Simulation summary

Compound, Theory, Remark, Result
"Cd0.5Mg0.5S0.625Te0.375/Hg0.625Mg0.375Se0.75Te0.25 heterostructure, strained to GaSb (001)", HSE06 + spin-orbit coupling, -, electron barrier from the first layer into the second -0.988 eV; hole barrier from the first layer into the second -0.393 eV; calculated first layer's gap 2.085 eV; calculated second layer's gap 0.704 eV
"Zn0.0625Mg0.9375S/ZnSe heterostructure, strained to GaAs (001)", HSE06 + spin-orbit coupling, -, electron barrier from the first layer into the second -0.510 eV; hole barrier from the first layer into the second -1.553 eV; calculated first layer's gap 4.382 eV; calculated second layer's gap 2.318 eV
"In0.1875Al0.375Ga0.4375N/In0.0625Ga0.9375N heterostructure, strained to GaN (0001)", HSE06 + spin-orbit coupling, -, electron barrier from the first layer into the second -0.084 eV; calculated first layer's gap 3.201 eV; calculated second layer's gap 2.962 eV
Al0.5625Ga0.4375Sb/GaSb on InAs(001), HSE06 + spin-orbit coupling, -, electron barrier from the first layer into the second -0.368 eV; hole barrier from the first layer into the second -0.246 eV; calculated first layer's gap 1.224 eV; calculated second layer's gap 0.610 eV
"β-In0.25Ga1.75O3/β-AlGaO3 heterostructure, strained to β-Ga2O3 (−201)", a dielectric-dependent hybrid + spin-orbit coupling, -, electron barrier from the first layer into the second 0.885 eV; calculated first layer's gap 4.871 eV; calculated second layer's gap 6.054 eV
"GaSb/InP0.4375Sb0.5625 heterostructure, strained to GaSb (001)", HSE06 + spin-orbit coupling, -, electron barrier from the first layer into the second -0.405 eV; hole barrier from the first layer into the second 0.192 eV; calculated first layer's gap 0.589 eV; calculated second layer's gap 0.376 eV
"β-Al0.5In0.25Ga1.25O3/β-Al1.5In0.25Ga0.25O3 heterostructure, strained to β-Al0.5In0.25Ga1.25O3 (010)", a dielectric-dependent hybrid + spin-orbit coupling, -, electron barrier from the first layer into the second 0.720 eV; calculated first layer's gap 5.135 eV; calculated second layer's gap 6.124 eV
"GaAs0.8125P0.1875/Zn0.1875Mg0.8125S heterostructure, strained to Ge (110)", HSE06 + spin-orbit coupling, this method failed a lab check: barrier for electrons, electron barrier from the first layer into the second 0.357 eV
"KTa0.25Nb0.75O3/Ba0.5Sr0.5Sn0.25Ti0.75O3 heterostructure, strained to Ba0.5Sr0.5Sn0.25Ti0.75O3 (001)", a dielectric-dependent hybrid + spin-orbit coupling, this method failed a lab check: barrier for electrons, electron barrier from the first layer into the second 0.555 eV
"InAs0.5625P0.4375/In0.6875Al0.3125P0.625Sb0.375 heterostructure, strained to GaSb (001)", HSE06 + spin-orbit coupling, -, electron barrier from the first layer into the second 0.616 eV; hole barrier from the first layer into the second -0.226 eV; calculated first layer's gap 0.565 eV; calculated second layer's gap 0.955 eV
"Ge/Si0.4375Ge0.5625 heterostructure, strained to Si0.25Ge0.75 (001)", HSE06 + spin-orbit coupling, -, electron barrier from the first layer into the second -0.228 eV; hole barrier from the first layer into the second 0.378 eV; calculated first layer's gap 0.704 eV; calculated second layer's gap 0.855 eV
"In0.625Ga0.375P0.1875Sb0.8125/In0.25Al0.75Sb heterostructure, strained to GaSb (001)", HSE06 + spin-orbit coupling, -, electron barrier from the first layer into the second 0.747 eV; hole barrier from the first layer into the second 0.215 eV; calculated first layer's gap 0.301 eV; calculated second layer's gap 1.262 eV
β-Al1.5In0.5O3/β-Al1.5In0.25Ga0.25O3 on β-Ga2O3(001), a dielectric-dependent hybrid + spin-orbit coupling, -, electron barrier from the first layer into the second 0.046 eV; calculated first layer's gap 6.107 eV; calculated second layer's gap 6.210 eV
"In0.375Al0.4375Ga0.1875P/GaAs0.875P0.125 heterostructure, strained to GaP (001)", HSE06 + spin-orbit coupling, -, electron barrier from the first layer into the second 0.332 eV; hole barrier from the first layer into the second -0.727 eV; calculated first layer's gap 1.958 eV; calculated second layer's gap 1.563 eV
"InAs/InP0.625Sb0.375 heterostructure, strained to InAs (001)", HSE06 + spin-orbit coupling, -, electron barrier from the first layer into the second 0.445 eV; hole barrier from the first layer into the second -0.214 eV; calculated first layer's gap 0.300 eV; calculated second layer's gap 0.531 eV
In0.3125Al0.6875Sb/Al0.9375Ga0.0625Sb on GaSb(001), HSE06 + spin-orbit coupling, -, electron barrier from the first layer into the second -0.003 eV; hole barrier from the first layer into the second 0.206 eV; calculated first layer's gap 1.220 eV; calculated second layer's gap 1.423 eV